First-principles data

HSE06 hybrid DFT gives the Al1 Hf4 N2 Zn1(11-20) surface in P-6m2, no. 187 (t_film = 6.4 Å) (remark: doubtful: it includes the strain energy of another functional's geometry) a surface energy σ of 2.07 J/m².

r2SCAN+SOC gives the C2 Ti1 W1(10-10) surface in P31m, no. 157 (t_film = 14.8 Å) a surface energy σ of 1.73 J/m².

MACE-MPA-0 (machine-learned potential) gives the (110) surface of Nb3SiN in Cmcm (12.5 Å film) a surface energy σ of 2.07 J/m².

mBEEF predicts that the zinc-blende indium monophosphide(110) surface (t_film = 6.2 Å) (remark: doubtful: it includes the strain energy of another functional's geometry) has a surface energy σ of 0.71 J/m². In experiments on the (110) surface of InP (F-43m), the surface energy is 0.86 J/m² (single crystal, (110) face, indentation bend fracture).